{"formula": "FePt2Hg", "sg": "P4/mmm", "case": "(110) surface, 4.1 Å film", "xc": "GGA-PBE", "E_vac − EF [eV]": 4.87}
{"formula": "B2 ruthenium aluminide(110) slab", "sg": "Pm-3m", "case": "6.4-Å-thick slab", "xc": "r²SCAN", "E_vac − EF [eV]": 4.75}